Computed values

Calculations on a substrate-free ultrathin HfO2 film (polar orthorhombic Pmn21 parent phase, (101) orientation, 6 cation layers) (indexed on a 3.4 × 5.1 × 3.8 Å cell, with 1 × (OH⁻ added on the positive face and H⁺ added on the negative face) per 26 Å² cell, faces named by its polarization as cut) with HSE06 on r2SCAN+rVV10 geometries (remark: not checked against measurements; the film left that phase as it relaxed, and what it became depends on the search; sensitive to the arrangement of H; the k-mesh can miss a band edge) yield an ionisation energy (polarization's positive face) of 7.59 eV, an ionisation energy (polarization's negative face) of 7.09 eV, an electron affinity (polarization's positive face) of 2.77 eV, an electron affinity (polarization's negative face) of 2.27 eV and a theoretical band gap (counting any surface states) of 4.82 eV. With harmonic transition-state theory on optB88-vdW//rev-vdW-DF2, we obtain for the elementary step CH3CCHC(CH2)O* → CH3CCHCCH2* + O* at the Ni/Si-terminated (111) surface of NiSi (remark: the same calculation in rev-vdW-DF2 missed its lab check on barriers) a log10 of the forward rate constant in s⁻¹ (200 °C) of 3.1, a log10 of the forward rate constant in s⁻¹ (300 °C) of 5.0, a log10 of the forward rate constant in s⁻¹ (400 °C) of 6.3 and a log10 of the backward rate constant in s⁻¹ (300 °C, per site at unit coverages) of -7.3.